Simulation summary

Ba₂PtO₃(1 1 0) surface [Immm], O-terminated, with Ba₂PtO₂ beneath, from the bulk band edges | HSE06 | electron affinity χ: 2.8 eV
C₄H₁₄CdCl₄N₂(0 1 0) surface [P2₁/c], Cl-terminated, with H beneath, from the bulk band edges | r2SCAN+rVV10 | electron affinity χ: 3.0 eV
GeNTe(1 1 1̄) surface [C2/m], Te-terminated, with Ge beneath, from the bulk band edges | HSE06 | electron affinity χ: 3.8 eV
PbS [Cmcm], (111) surface, ending in PbS over PbS, from the bulk band edges | r2SCAN+rVV10 | electron affinity χ: 3.7 eV; vs observed: PbS (Fm-3m): electron affinity 4.6 eV (300 K)
Sm₂Ta₂O₇Cl₂(0 1 0) surface [C2/m], Sm₂Ta₂O₇Cl₂-terminated, with Sm₂Ta₂O₇Cl₂ beneath, from the bulk band edges | r2SCAN (remark: 4f levels left out) | electron affinity χ: 3.0 eV
Rb₂BeF₄(0 0 1) surface [Pnma], Rb-terminated, with 2 F beneath, from the bulk band edges | HSE06 | electron affinity χ: -0.9 eV
CuGa2AsTe2 [I-4m2], (116) surface, ending in CuGa2AsTe2 over CuGa2AsTe2, from the bulk band edges | HSE06 | electron affinity χ: 4.1 eV
CaSn₂O₅(0 0 1) surface [P1̄], O-terminated, with Sn beneath, from the bulk band edges | r2SCAN | electron affinity χ: 5.4 eV
Pr3RuO7 [Amm2], (100) surface, ending in Pr2O3 over 2 O, from the bulk band edges | r2SCAN (remark: 4f levels left out) | electron affinity χ: 2.9 eV
Pd₂OCl₂(1 0 1) surface [I4₁/amd], terminated by half a layer of Pd, with Cl beneath, from the bulk band edges | r2SCAN | electron affinity χ: 5.3 eV
Ag2CdSnS4 [I-42m], (103) surface, ending in Ag over S, from the bulk band edges | r2SCAN+rVV10 | electron affinity χ: 5.1 eV
ordered Mg₀.₅Zn₀.₅Se(1 0 1) surface [I4̄2d], terminated by half a layer of Se, with Mg beneath, from the bulk band edges | r2SCAN+rVV10 | electron affinity χ: 3.7 eV
Ba₂HfTe₂S₂(0 0 1) surface [I4/mmm], Te-terminated, with Ba beneath, from the bulk band edges | r2SCAN+rVV10 | electron affinity χ: 4.4 eV
Sr3CaSn4O12 [Pm], (010) surface, ending in SrCaO2 over O, from the bulk band edges | r2SCAN | electron affinity χ: 2.0 eV
Cs₂S₂O₆(101̄0) surface [P6₃mc], terminated by Cs (out of CsS₂), with O, 2 O, 2 S (out of CsS₂) and 2 O beneath, from the bulk band edges | HSE06 | electron affinity χ: -0.5 eV
Ga3AlP4 [I-42m], (001) surface, ending in half a plane of Ga over 2 P, from the bulk band edges | r2SCAN | electron affinity χ: 3.3 eV
MgO(1 0 0) surface, MgO-terminated, with MgO beneath, from the bulk band edges | HSE06 | electron affinity χ: -0.4 eV; vs observed: MgO (Fm-3m): electron affinity 0.85 eV
Ba2CuWO6 [I4/mmm], (101) surface, ending in half a plane of Cu over BaO2, from the bulk band edges | r2SCAN | electron affinity χ: 3.2 eV
Ba₃Ga₃N₅(0 0 1) surface [C2/c], terminated by half a layer of Ba, with N beneath, from the bulk band edges | r2SCAN (remark: The ionisation energy lies outside the usual range, so it may be wrong) | electron affinity χ: -0.3 eV
Y₂(CN₂)₃(112̄0) surface [R3̄c], CN₄-terminated, with 2 C beneath, from the bulk band edges | HSE06 | electron affinity χ: 2.3 eV
RbGd₂CuSe₄(0 1 1) surface [Cmcm], Cu-terminated, with Se and Se beneath, from the bulk band edges | r2SCAN+rVV10 | electron affinity χ: 4.0 eV
Ba₂CaC₆O₆N₆(011̄2) surface [R3̄], terminated by O (out of BaO), with Ba (out of BaO) and C beneath, from the bulk band edges | r2SCAN | electron affinity χ: 1.5 eV
Magnéli phase Ti₈O₁₅(1 2̄ 0) surface, terminated by half a layer of O, with O, O, half a layer of O and 2 O beneath, from the bulk band edges | r2SCAN+U | electron affinity χ: 4.4 eV
Nb₂RuPtSn₂(1 0 1) surface [I4̄2d], NbSn-terminated, with Pt, NbSn and Ru beneath, from the bulk band edges | r2SCAN | electron affinity χ: 3.9 eV
BaGd₂O₄(1 1 0) surface [Fd3̄m], terminated by half a layer of Gd, with O beneath, from the bulk band edges | r2SCAN | electron affinity χ: -0.2 eV
AgAlSeS(1 1 1̄) surface [Cc], S-terminated, with Al beneath, from the bulk band edges | r2SCAN | electron affinity χ: 4.1 eV
C4H14MnN8O6 [P-1], (121) surface, ending in H over H, O, H and CHNO2, from the bulk band edges | HSE06 | electron affinity χ: 3.4 eV
Ba₂SrSnSe₄(1 0 1̄) surface [P2/m], BaSnSe₂-terminated, with Se beneath, from the bulk band edges | r2SCAN+rVV10 | electron affinity χ: 2.7 eV
PrPS4 [I41/acd], (213) surface, ending in S (out of PS) over 2 S (out of Pr2S2), S (out of 3 S), 2 S (out of 3 S), 2 Pr (out of Pr2S2), P (out of PS) and P3S3, from the bulk band edges | r2SCAN (remark: 4f levels left out) | electron affinity χ: 4.0 eV
BiMnVO₅(1 0 0) surface [P1̄], BiO-terminated, with O beneath, from the bulk band edges | HSE06 | electron affinity χ: 2.5 eV
Th₂O(PO₄)₂(1 0 0) surface [Cmce], terminated by 2 O, with Th₂O₅P₂ beneath, from the bulk band edges | HSE06 | electron affinity χ: 1.3 eV
BaGa₂O₄(0001) surface [P6₃22], BaO-terminated, with Ga beneath, from the bulk band edges | r2SCAN | electron affinity χ: 1.9 eV